Calculated properties

Crystal  Space group  Case  Theory  Remark  Result
ordered HgS0.5Se0.5  I4_1/amd, tetragonal  -  MACE-MPA-0 (machine-learned potential)  without LO-TO splitting  highest-frequency Γ mode without LO–TO splitting 197 cm⁻¹
C4H3BrN2  P2_1/c, monoclinic  P = 2 GPa  DD-PBE0  -  calculated VBM–CBM gap 5.47 eV
Rh2MnMg  Fm-3m, cubic  -  r²SCAN-L  not the ground state  near-Fermi-level density of states (DOS, window half-width ≈ 0.2 eV) 1.010 states/eV per atom; average electron speed at the Fermi level 2.756 10⁵ m/s; spin polarization near E_F 56.29 %; max. atomic spin moment m_s 3.649 μB
BTe3O3F15  P6_3/m, hexagonal  biaxially strained by -1.5% in the (0001) plane  r²SCAN+D3(BJ)  -  electron effective mass m* 1.10 m0
PdMnP  P-62m, hexagonal  magnetic ordering: UUD  DFT-PBEsol  -  magnetization M 0.31 μB per atom
Pt2PdCo3  Amm2, orthorhombic  ferromagnetic (110) sheets with alternating magnetization  DFT (r2SCAN)  -  near-Fermi-level density of states (DOS, window half-width ≈ 0.4 eV) 1.016 states/eV per atom; max. atomic spin moment m_s 2.153 μB
Ca3SnNb2O9  P-3m1  -  hybrid DFT (HSE06)  -  calculated VBM–CBM gap 0.00 eV
ordered PbHg1.5Zn0.5S3  P3m1, trigonal  -  DFT-PBEsol  -  electron effective mass m* 0.16 m0
SrO (strontium oxide)  Pm-3m, cubic  -  DFT (LDA)  doubtful  harmonic average of the effective mass of holes over crystal directions 0.753 m0
Nb2La2BaO9  I4/mmm, tetragonal  -  r²SCAN+D3(BJ)  -  50th-percentile optical transition energy 7.995 eV
WZrS4  P2/m, monoclinic  -  r²SCAN+D3(BJ)  -  near-Fermi-level density of states (DOS, window half-width ≈ 0.2 eV) 0.545 states/eV per atom; modulus of rigidity (Hill average) 33.47 GPa; polycrystalline Young's modulus (Hill) 80.75 GPa; Poisson's ratio (Voigt–Reuss–Hill average) 0.206
Fe3As  P63/mmc  -  DFT (r2SCAN)  -  magnetization M 2.04 μB per atom
CoU2S5  C2/c, monoclinic  biaxially strained by +1.5% in the (001) plane  DFT (r2SCAN)  -  magnetization M 0.62 μB per atom
ZnPb3Te4  P-43m, cubic  -  LAK  doubtful: it includes the strain energy of another functional's geometry  enthalpy of formation -0.35 eV atom⁻¹
BaKAs  P-62m, hexagonal  -  hybrid DFT (HSE06)  -  enthalpy of formation -0.85 eV atom⁻¹
Sn3S2Se  C2/c, monoclinic  -  DFT (r2SCAN)  -  modulus of rigidity (Hill average) 28.68 GPa; polycrystalline Young's modulus (Hill) 72.57 GPa; Poisson's ratio (Voigt–Reuss–Hill average) 0.265; polycrystalline longitudinal sound velocity 4.065 km/s; polycrystalline transverse sound velocity 2.297 km/s; Debye temperature from elastic wave velocities 258.7 K